Computed values

compound, system, method, remark, result
Sc impurity replacing Hf at the 180° DW on (010) in the polar o-phase (Pca2_1) of Hf0.5Zr0.5O2, "with the tetragonal pattern kept and the polar layers in register, cations ordered in planes that alternate along c, charge -1, defect at (0, 0, 0) of the non-polar parent's cell, one defect per 53 Å² of wall", r²SCAN on r²SCAN+rVV10 geometries, "not checked against measurements; uncorrected for its images' field, which can attract the wall", binding energy to the wall (positive if they attract) 0.000 eV; size of its energy difference between the two domains 0.001 eV
"wurtzite GaN, 180° DW, (10-10) wall plane, V_Ga at the wall", "the zigzag inversion boundary IDB*, charge -3, one defect per 99 Å² of wall", LDA on r²SCAN+rVV10 geometries, "not checked against measurements; uncorrected for its images' field, which can attract the wall", binding energy to the wall (positive if they attract) 0.640 eV; size of its energy difference between the two domains 0.000 eV
proton bound to O at the 180° domain wall on (100) in tetragonal PbTiO3, "with a and b clamped to SrTiO3, charge +1, defect at (0, 0.5, 0.5) of the non-polar parent's cell, one defect per 65 Å² of wall", r²SCAN+rVV10, "not checked against measurements; uncorrected for its images' field, which can attract the wall", binding energy to the wall (positive if they attract) 0.208 eV; size of its energy difference between the two domains 0.003 eV
Y_Al substitutional defect at the 180° DW on (21-30) in wz-AlN, "an IDB* with a kink every 2½ cells, whose step moves those kinks, at +2% biaxial strain across the polar axis, charge 0, one defect per 82 Å² of wall", HSE06 on r²SCAN+rVV10 geometries, not checked against measurements, binding energy to the wall (positive if they attract) 0.153 eV; size of its energy difference between the two domains 0.000 eV
Sn_Al substitutional defect at the 180° DW on (11-20) in wz-AlN, "the armchair inversion boundary, charge +1, one defect per 107 Å² of wall", r²SCAN+rVV10, "not checked against measurements; uncorrected for its images' field, which can attract the wall", binding energy to the wall (positive if they attract) -0.001 eV; size of its energy difference between the two domains 0.000 eV
Zr in place of Hf at the 180° domain wall on (010) in polar orthorhombic (Pca21) Hf0.5Zr0.5O2, "with the tetragonal pattern reversed and the polar layers in register, which is locally Pbca, cations ordered in planes that alternate along c, at +1% biaxial strain across the polar axis, charge 0, defect at (0, 0, 0) of the non-polar parent's cell, one defect per 53 Å² of wall", r²SCAN+rVV10, not checked against measurements, binding energy to the wall (positive if they attract) 0.002 eV; size of its energy difference between the two domains 0.000 eV
Al-site B paired with Al-site Sc at the (11-20) 180° domain boundary in AlN (wurtzite), "the armchair inversion boundary, charge 0, defect at (0.333, 0.667, 0) and (-0.667, -0.333, 0) of the non-polar parent's cell, one defect per 107 Å² of wall", HSE06 on r²SCAN+rVV10 geometries, not checked against measurements, binding energy to the wall (positive if they attract) 0.254 eV; size of its energy difference between the two domains 0.000 eV
Ti impurity replacing Hf at the 180° DW on (100) in the polar o-phase (Pca2_1) of Hf0.5Zr0.5O2, "with the tetragonal pattern reversed and the polar layers in register, cations ordered in planes that alternate along c, charge 0, defect at (0, 0, 0) of the non-polar parent's cell, one defect per 51 Å² of wall", LDA on r²SCAN+rVV10 geometries, "not checked against measurements; the wall slides freely from some places; the wall is held partway through a step, so it depends on the defects' spacing", binding energy to the wall (positive if they attract) 0.114 eV
Nd in place of Li at the 180° domain wall on (11-20) in R3c LiNbO3, "the Y wall, charge +2, defect at (0.25, 0.25, 0.25) of the non-polar parent's rhombohedral cell, one defect per 82 Å² of wall", LDA on r²SCAN+rVV10 geometries, "not checked against measurements; uncorrected for its images' field, which can attract the wall", binding energy to the wall (positive if they attract) 0.119 eV; size of its energy difference between the two domains 0.002 eV
Hf in place of Al at the 180° domain wall on (10-10) in wurtzite AlN, "the zigzag inversion boundary IDB*, at +4% biaxial strain across the polar axis, charge +1, one defect per 94 Å² of wall", HSE06 on r²SCAN+rVV10 geometries, "not checked against measurements; uncorrected for its images' field, which can attract the wall", binding energy to the wall (positive if they attract) 0.123 eV; size of its energy difference between the two domains 0.000 eV
proton bonded to O at the 180° domain wall on (010) in polar orthorhombic (Pca2₁) HfO2, "with the tetragonal pattern reversed and the polar layers in register, which is locally Pbca, charge +1, defect at (0.25, 0.75, 0.25) of the non-polar parent's cell, 3-fold O site, one defect per 53 Å² of wall", r²SCAN on r²SCAN+rVV10 geometries, "not checked against measurements; uncorrected for its images' field, which can attract the wall", binding energy to the wall (positive if they attract) 0.014 eV; size of its energy difference between the two domains 0.003 eV
polar orthorhombic Pca2₁ Hf0.5Zr0.5O2 with Y on an Hf site paired with a vacant O site at the 180° domain wall on (010), "with the tetragonal pattern kept and the polar layers in register, cations ordered in planes that alternate along c, charge +1, defect at (0, 0, 0) and (-0.25, -0.25, 0.25) of the non-polar parent's cell, 3-fold O site, one defect per 53 Å² of wall", r²SCAN on r²SCAN+rVV10 geometries, "not checked against measurements; the wall slides freely from some places; uncorrected for its images' field, which can attract the wall", binding energy to the wall (positive if they attract) 1.072 eV
Yb_Al substitutional defect at the 180° DW on (11-20) in wz-AlN, "the armchair inversion boundary, charge 0, one defect per 107 Å² of wall", HSE06 on r²SCAN+rVV10 geometries, not checked against measurements, binding energy to the wall (positive if they attract) 0.027 eV; size of its energy difference between the two domains 0.000 eV
polar orthorhombic Pca2₁ HfO2 with Al on an Hf site paired with a vacant O site at the 180° domain wall on (100), "with the tetragonal pattern kept and the polar layers in register, charge +1, defect at (0, 0, 0) and (0.25, -0.25, -0.25) of the non-polar parent's cell, 3-fold O site, one defect per 51 Å² of wall", PBEsol on r²SCAN+rVV10 geometries, "not checked against measurements; the wall slides freely from some places; the fixed cell favours places midway through a step; the wall is held partway through a step, so it depends on the defects' spacing; uncorrected for its images' field, which can attract the wall", binding energy to the wall (positive if they attract) 0.302 eV
Sc in place of Al paired with a vacancy of N at the 180° domain wall on (21-30) in wurtzite AlN, "an IDB* with a kink every 2½ cells, whose step moves those kinks, charge +1, defect at (0.333, 0.667, 0) and (0.333, 0.667, -0.5) of the non-polar parent's cell, one defect per 82 Å² of wall", HSE06 on r²SCAN+rVV10 geometries, "not checked against measurements; uncorrected for its images' field, which can attract the wall", binding energy to the wall (positive if they attract) 0.268 eV; size of its energy difference between the two domains 0.199 eV
a proton bound to O at the 180° domain wall on (100) in tetragonal BaTiO3, "with a and b clamped to SrTiO3, charge +1, defect at (0.5, 0, 0.5) of the non-polar parent's cell, one defect per 65 Å² of wall", r²SCAN on r²SCAN+rVV10 geometries, "not checked against measurements; uncorrected for its images' field, which can attract the wall", binding energy to the wall (positive if they attract) 0.010 eV; size of its energy difference between the two domains 0.000 eV
O in place of N at the 180° domain wall on (10-10) in wurtzite AlN, "the zigzag inversion boundary IDB*, at -2% biaxial strain across the polar axis, charge +1, one defect per 92 Å² of wall", LDA on r²SCAN+rVV10 geometries, "not checked against measurements; uncorrected for its images' field, which can attract the wall", binding energy to the wall (positive if they attract) 0.152 eV; size of its energy difference between the two domains 0.000 eV
Sc_Ga–V_N pair at the 180° domain wall lying in the (10-10) plane of wurtzite GaN, "the zigzag inversion boundary IDB*, charge +1, defect at (0.333, 0.667, 0) and (-0.333, 0.333, 0) of the non-polar parent's cell, one defect per 99 Å² of wall", r²SCAN on r²SCAN+rVV10 geometries, "not checked against measurements; uncorrected for its images' field, which can attract the wall", binding energy to the wall (positive if they attract) 0.395 eV; size of its energy difference between the two domains 0.000 eV
Sn on the Ti site at the 180° ferroelectric domain wall on the (100) plane in tetragonal PbTiO3, "with a and b clamped to SrTiO3, charge 0, defect at (0.5, 0.5, 0.5) of the non-polar parent's cell, one defect per 65 Å² of wall", LDA on r²SCAN+rVV10 geometries, not checked against measurements, binding energy to the wall (positive if they attract) 0.111 eV; size of its energy difference between the two domains 0.002 eV
As_N substitutional defect at the 180° DW on (10-10) in wz-AlN, "the zigzag inversion boundary IDB*, charge 0, one defect per 185 Å² of wall", PBEsol on r²SCAN+rVV10 geometries, not checked against measurements; a deeper place may be missing, binding energy to the wall (positive if they attract) 0.046 eV
H impurity replacing O at the 180° DW on (010) in the polar o-phase (Pca2_1) of Hf0.5Zr0.5O2, "with the tetragonal pattern reversed and the polar layers in register, which is locally Pbca, cations ordered in planes that alternate along c, charge +1, defect at (0.25, 0.75, 0.25) of the non-polar parent's cell, 3-fold O site, one defect per 53 Å² of wall", PBEsol on r²SCAN+rVV10 geometries, "not checked against measurements; uncorrected for its images' field, which can attract the wall", binding energy to the wall (positive if they attract) 0.004 eV; size of its energy difference between the two domains 0.000 eV
Si impurity replacing Hf at the 180° DW on (110) in the polar o-phase (Pca2_1) of HfO2, "with the tetragonal pattern reversed and the polar layers in register, charge 0, defect at (0, 0, 0) of the non-polar parent's cell, one defect per 73 Å² of wall", PBEsol on r²SCAN+rVV10 geometries, "not checked against measurements; the wall is held partway through a step, so it depends on the defects' spacing", binding energy to the wall (positive if they attract) 0.345 eV
Y in place of Ga at the 180° domain wall on (10-10) in wurtzite GaN, "the zigzag inversion boundary IDB*, charge 0, one defect per 99 Å² of wall", r²SCAN+rVV10, not checked against measurements, binding energy to the wall (positive if they attract) 0.155 eV; size of its energy difference between the two domains 0.000 eV
B in place of Al at the 180° domain wall on (21-30) in wurtzite AlN, "an IDB* with a kink every 2½ cells, whose step moves those kinks, charge 0, one defect per 123 Å² of wall", r²SCAN+rVV10, not checked against measurements, binding energy to the wall (positive if they attract) 0.217 eV; size of its energy difference between the two domains 0.000 eV